## SiO2 (amorphous, Si-CH3 coverage 4.1 nm⁻²), surface C atom (bonded to 2 H, and to 2 O of the adsorbate; 0.7 Å below the adsorbate-free surface's top heavy atom) beside reacted O3 (split into CH3O (with CH3 from the slab, with no bond to the surface) and O2 (on C and Si)), θ = 0.69 nm⁻²
HSE06 ΔSCF on r²SCAN+rVV10 geometries results
remark: its lab check passed, but had no case like this; one small patch, and a learned potential made the glass; other products may be lower
C 1s binding energy (referenced to the vacuum level of the adsorbate-free surface, calibrated to one measured line): 292.92 eV